Task: estimate the harmonic transition-state theory on optB88-vdW//rev-vdW-DF2 result for CH3CO(ads) → CH3C(ads) + O(ads) on the Mo(110) surface (remark: the same calculation in rev-vdW-DF2 missed its lab check on barriers).
Answer: log10 of the forward rate coefficient in s⁻¹ at 200 °C 11.1, log10 of the forward rate coefficient in s⁻¹ at 300 °C 11.4, log10 of the forward rate coefficient in s⁻¹ at 400 °C 11.7 and log10 of the reverse rate coefficient in s⁻¹ per surface site at 300 °C, for unit coverages of the reacting species -4.0

Task: estimate the harmonic transition-state theory on optB88-vdW//rev-vdW-DF2 result for CCHCCHCH(C)O(ads) → CCHCCCH(C)O(ads) + H(ads) on the Ru(10-15) surface (remark: the same calculation in rev-vdW-DF2 missed its lab check on barriers).
Answer: log10 of the forward rate coefficient in s⁻¹ at 200 °C 4.7, log10 of the forward rate coefficient in s⁻¹ at 300 °C 6.4, log10 of the forward rate coefficient in s⁻¹ at 400 °C 7.5 and log10 of the reverse rate coefficient in s⁻¹ per surface site at 300 °C, for unit coverages of the reacting species 6.7

Task: estimate the harmonic transition-state theory on r2SCAN+rVV10//rev-vdW-DF2 result for SiH4* + F* → SiH3* + HF* on Si-terminated RhSi(011) (MnP-type, b < a < c) (remark: the same calculation in rev-vdW-DF2 missed its lab check on barriers; only an estimate, as no saddle converged).
Answer: log10 k_fwd (s⁻¹ per site, unit coverages) at 200 °C 2.2, log10 k_fwd (s⁻¹ per site, unit coverages) at 300 °C 4.0, log10 k_fwd (s⁻¹ per site, unit coverages) at 400 °C 5.2 and log10 of the reverse rate coefficient in s⁻¹ per surface site at 300 °C, for unit coverages of the reacting species 9.1

Q: What does harmonic transition-state theory on r2SCAN+rVV10//rev-vdW-DF2 give for the surface reaction CH2CCH_ads → CHCCH_ads + H_ads on NiSi(111), Ni/Si termination (remark: the same calculation in rev-vdW-DF2 missed its lab check on barriers)?
A: The log10 of the forward rate coefficient in s⁻¹ at 200 °C is 1.5, the log10 of the forward rate coefficient in s⁻¹ at 300 °C is 3.5, the log10 of the forward rate coefficient in s⁻¹ at 400 °C is 4.9 and the log10 of the reverse rate coefficient in s⁻¹ per surface site at 300 °C, for unit coverages of the reacting species is 0.8.

Q: What does harmonic transition-state theory on r2SCAN+rVV10//rev-vdW-DF2 give for the reaction Ir(CH2CHCHCH2)(Cp)* + H* → Ir(CH2CHCHCH2)* + CpH* on Ir(211) (remark: the same calculation in rev-vdW-DF2 missed its lab check on barriers; the barrier may be far too high, as the path may not begin at the reactant's lowest pose; DFT didn't follow the whole path)?
A: The log10 k_fwd (s⁻¹ per site, unit coverages) at 200 °C is -14.3, the log10 k_fwd (s⁻¹ per site, unit coverages) at 300 °C is -9.5, the log10 k_fwd (s⁻¹ per site, unit coverages) at 400 °C is -6.2 and the log10 of the reverse rate coefficient in s⁻¹ per surface site at 300 °C, for unit coverages of the reacting species is -22.1.

Q: What does harmonic transition-state theory on rev-vdW-DF2 give for the reaction N(CH3)2* → CH3N* + CH3* on Al-terminated γ-TiAl(110) (remark: this method missed its lab check on barriers)?
A: The log10 of the forward rate coefficient in s⁻¹ at 200 °C is -5.5, the log10 of the forward rate coefficient in s⁻¹ at 300 °C is -2.1, the log10 of the forward rate coefficient in s⁻¹ at 400 °C is 0.2 and the log10 of the reverse rate coefficient in s⁻¹ per surface site at 300 °C, for unit coverages of the reacting species is -9.1.

Task: estimate the harmonic transition-state theory on optB88-vdW//rev-vdW-DF2 result for splitting of CH2CO* into co-products CH2* and CO* on the (111) face of nickel (remark: the same calculation in rev-vdW-DF2 missed its lab check on barriers).
Answer: log10 of the forward rate coefficient in s⁻¹ at 200 °C 10.2, log10 of the forward rate coefficient in s⁻¹ at 300 °C 10.7, log10 of the forward rate coefficient in s⁻¹ at 400 °C 11.1, log10 of the reverse rate coefficient in s⁻¹ per surface site at 300 °C, for unit coverages of the reacting species 2.1 and base-10 logarithm of the reactive sticking coefficient at 300 °C 0.0

Q: What does harmonic transition-state theory on rev-vdW-DF2 give for CoF2(ads) → CoF(ads) + F(ads) on the Co(0001) surface (remark: this method missed its lab check on barriers)?
A: The log10 of the forward rate coefficient in s⁻¹ at 200 °C is 8.9, the log10 of the forward rate coefficient in s⁻¹ at 300 °C is 9.7, the log10 of the forward rate coefficient in s⁻¹ at 400 °C is 10.3 and the log10 of the reverse rate coefficient in s⁻¹ per surface site at 300 °C, for unit coverages of the reacting species is 8.9.

Q: What does harmonic transition-state theory on RPBE//rev-vdW-DF2 give for the surface reaction Ti(NH)Br2_ads → TiNBr2_ads + H_ads on TiN(100), N/Ti termination?
A: The log10 of the forward rate coefficient in s⁻¹ at 200 °C is -0.6, the log10 of the forward rate coefficient in s⁻¹ at 300 °C is 1.7, the log10 of the forward rate coefficient in s⁻¹ at 400 °C is 3.3 and the log10 of the reverse rate coefficient in s⁻¹ per surface site at 300 °C, for unit coverages of the reacting species is 7.3.

Task: estimate the harmonic transition-state theory on RPBE//rev-vdW-DF2 result for the reaction H2* + F* → HF* + H* on Mo/Si-terminated tetragonal MoSi2(110).
Answer: log10 k_fwd (s⁻¹ per site, unit coverages) at 200 °C 1.2, log10 k_fwd (s⁻¹ per site, unit coverages) at 300 °C 3.1, log10 k_fwd (s⁻¹ per site, unit coverages) at 400 °C 4.4 and log10 of the reverse rate coefficient in s⁻¹ per surface site at 300 °C, for unit coverages of the reacting species 11.2

Q: What does harmonic transition-state theory on rev-vdW-DF2 give for H loss from adsorbed cyclo[CH(SiH2)CHCHCHCH] to give adsorbed cyclo[CH(SiH)CHCHCHCH] and adsorbed H on Sc/Si-terminated ScSi(010) (axes ordered c < a < b) (remark: this method missed its lab check on barriers; the program warned about an electronic state)?
A: The log10 of the forward rate coefficient in s⁻¹ at 200 °C is 6.9, the log10 of the forward rate coefficient in s⁻¹ at 300 °C is 8.0, the log10 of the forward rate coefficient in s⁻¹ at 400 °C is 8.8 and the log10 of the reverse rate coefficient in s⁻¹ per surface site at 300 °C, for unit coverages of the reacting species is 7.8.

Q: What does harmonic transition-state theory on RPBE//rev-vdW-DF2 give for the reaction SiCl* + H* → HCl* + Si* on Co/Si-terminated CoSi(100)?
A: The log10 k_fwd (s⁻¹ per site, unit coverages) at 200 °C is 2.5, the log10 k_fwd (s⁻¹ per site, unit coverages) at 300 °C is 4.4, the log10 k_fwd (s⁻¹ per site, unit coverages) at 400 °C is 5.7 and the log10 of the reverse rate coefficient in s⁻¹ per surface site at 300 °C, for unit coverages of the reacting species is 11.1.

Task: estimate the harmonic transition-state theory on RPBE//rev-vdW-DF2 result for the reaction SiN(CH3)2* → N(CH3)2* + Si* on Si-terminated C54-TiSi2(111) (remark: the surface itself rearranges).
Answer: log10 of the forward rate coefficient in s⁻¹ at 200 °C 7.9, log10 of the forward rate coefficient in s⁻¹ at 300 °C 8.6, log10 of the forward rate coefficient in s⁻¹ at 400 °C 9.1 and log10 of the reverse rate coefficient in s⁻¹ per surface site at 300 °C, for unit coverages of the reacting species 10.1

Q: What does harmonic transition-state theory on r2SCAN+rVV10//rev-vdW-DF2 give for CH3C(CH2)N(ads) → CH3C(CH)N(ads) + H(ads) on Al-terminated Al3Ta(110) (remark: the same calculation in rev-vdW-DF2 missed its lab check on barriers)?
A: The log10 of the forward rate coefficient in s⁻¹ at 200 °C is -1.1, the log10 of the forward rate coefficient in s⁻¹ at 300 °C is 1.3, the log10 of the forward rate coefficient in s⁻¹ at 400 °C is 3.0 and the log10 of the reverse rate coefficient in s⁻¹ per surface site at 300 °C, for unit coverages of the reacting species is 3.7.

Task: estimate the harmonic transition-state theory on rev-vdW-DF2 result for the reaction Co(tmeda)Cl2* → CoCl2* + tmeda* on Si-terminated CoSi2(111) (tmeda: tetramethylethylenediamine) (remark: this method missed its lab check on barriers; the barrier may be far too high, as the path may not begin at the reactant's lowest pose; only an estimate, as no saddle converged).
Answer: log10 of the forward rate coefficient in s⁻¹ at 200 °C 7.4, log10 of the forward rate coefficient in s⁻¹ at 300 °C 8.0, log10 of the forward rate coefficient in s⁻¹ at 400 °C 8.5, log10 of the reverse rate coefficient in s⁻¹ per surface site at 300 °C, for unit coverages of the reacting species 0.2 and base-10 logarithm of the reactive sticking coefficient at 300 °C 0.0

Q: What does harmonic transition-state theory on RPBE//rev-vdW-DF2 give for the reaction Pt(MeCp)(CH3)2* → Pt(CH3)2* + (MeCp)* on Pt(111)?
A: The log10 of the forward rate coefficient in s⁻¹ at 200 °C is 11.2, the log10 of the forward rate coefficient in s⁻¹ at 300 °C is 11.6, the log10 of the forward rate coefficient in s⁻¹ at 400 °C is 12.0 and the log10 of the reverse rate coefficient in s⁻¹ per surface site at 300 °C, for unit coverages of the reacting species is 5.3.

Task: estimate the harmonic transition-state theory on optB88-vdW//rev-vdW-DF2 result for the reaction cyclo[C(C)CCHCHCH]* → CCHCHCHCC* on Al/Ni-terminated NiAl(110) (remark: the same calculation in rev-vdW-DF2 missed its lab check on barriers).
Answer: log10 of the forward rate coefficient in s⁻¹ at 200 °C 7.9, log10 of the forward rate coefficient in s⁻¹ at 300 °C 8.9, log10 of the forward rate coefficient in s⁻¹ at 400 °C 9.6 and log10 kb(300 °C) in s⁻¹, backward reaction 8.8

Q: What does harmonic transition-state theory on r2SCAN+rVV10//rev-vdW-DF2 give for the reaction Ru(chd)(CO)* → Ru(chd)* + CO* on Ru/Si-terminated CsCl-type RuSi(110) (chd: 1,3-cyclohexadiene) (remark: the same calculation in rev-vdW-DF2 missed its lab check on barriers)?
A: The log10 of the forward rate coefficient in s⁻¹ at 200 °C is 5.2, the log10 of the forward rate coefficient in s⁻¹ at 300 °C is 6.5, the log10 of the forward rate coefficient in s⁻¹ at 400 °C is 7.4 and the log10 of the reverse rate coefficient in s⁻¹ per surface site at 300 °C, for unit coverages of the reacting species is 7.2.

Task: estimate the harmonic transition-state theory on r2SCAN+rVV10//rev-vdW-DF2 result for SiHF3(ads) → SiHF2(ads) + F(ads) on Si-terminated Mo3Si(110) (remark: the same calculation in rev-vdW-DF2 missed its lab check on barriers).
Answer: log10 of the forward rate coefficient in s⁻¹ at 200 °C 3.8, log10 of the forward rate coefficient in s⁻¹ at 300 °C 5.4, log10 of the forward rate coefficient in s⁻¹ at 400 °C 6.6, log10 of the reverse rate coefficient in s⁻¹ per surface site at 300 °C, for unit coverages of the reacting species 6.7 and base-10 logarithm of the reactive sticking coefficient at 300 °C -3.2

Task: estimate the harmonic transition-state theory on r2SCAN+rVV10//rev-vdW-DF2 result for the reaction CH3N(CH3)CH2C(CH3)O* → CH3N(CH3)CH2C(CH2)O* + H* on Cu(111) (remark: the same calculation in rev-vdW-DF2 missed its lab check on barriers).
Answer: log10 of the forward rate coefficient in s⁻¹ at 200 °C 4.8, log10 of the forward rate coefficient in s⁻¹ at 300 °C 6.0, log10 of the forward rate coefficient in s⁻¹ at 400 °C 6.9, log10 of the reverse rate coefficient in s⁻¹ per surface site at 300 °C, for unit coverages of the reacting species 5.4 and base-10 logarithm of the reactive sticking coefficient at 300 °C -2.0

Task: estimate the harmonic transition-state theory on r2SCAN+rVV10//rev-vdW-DF2 result for the step in which adsorbed CHCHCHCHCHCH and adsorbed O react to give adsorbed CHCHCHCHCHC and adsorbed OH on Rh(111) (remark: the same calculation in rev-vdW-DF2 missed its lab check on barriers; the slab's lower magnetic state isn't used).
Answer: log10 k_fwd (s⁻¹ per site, unit coverages) at 200 °C -0.5, log10 k_fwd (s⁻¹ per site, unit coverages) at 300 °C 2.0, log10 k_fwd (s⁻¹ per site, unit coverages) at 400 °C 3.7 and log10 of the reverse rate coefficient in s⁻¹ per surface site at 300 °C, for unit coverages of the reacting species 1.1

Task: estimate the harmonic transition-state theory on r2SCAN+rVV10//rev-vdW-DF2 result for dissociation of adsorbed OSiO into SiO* and O* on Si-terminated t-WSi2(112) (tetragonal) (remark: the same calculation in rev-vdW-DF2 missed its lab check on barriers; the surface itself rearranges).
Answer: log10 of the forward rate coefficient in s⁻¹ at 200 °C 2.8, log10 of the forward rate coefficient in s⁻¹ at 300 °C 4.6, log10 of the forward rate coefficient in s⁻¹ at 400 °C 5.9 and log10 of the reverse rate coefficient in s⁻¹ per surface site at 300 °C, for unit coverages of the reacting species 10.8

Task: estimate the harmonic transition-state theory on RPBE//rev-vdW-DF2 result for MoO(OH)Cl2* dissociation to MoO(OH)Cl* and Cl* on the Mo/N termination of β-Mo2N(001).
Answer: log10 of the forward rate coefficient in s⁻¹ at 200 °C 7.5, log10 of the forward rate coefficient in s⁻¹ at 300 °C 8.5, log10 of the forward rate coefficient in s⁻¹ at 400 °C 9.2 and log10 of the reverse rate coefficient in s⁻¹ per surface site at 300 °C, for unit coverages of the reacting species 9.0

Q: What does harmonic transition-state theory on optB88-vdW//rev-vdW-DF2 give for CHNH2* ⟶ CHNH* + H* at the Ni-terminated (100) facet of δ-phase Ni2Si (lattice constants b < a < c) (remark: the same calculation in rev-vdW-DF2 missed its lab check on barriers)?
A: The log10 of the forward rate coefficient in s⁻¹ at 200 °C is 5.4, the log10 of the forward rate coefficient in s⁻¹ at 300 °C is 6.8, the log10 of the forward rate coefficient in s⁻¹ at 400 °C is 7.8 and the log10 of the reverse rate coefficient in s⁻¹ per surface site at 300 °C, for unit coverages of the reacting species is 4.0.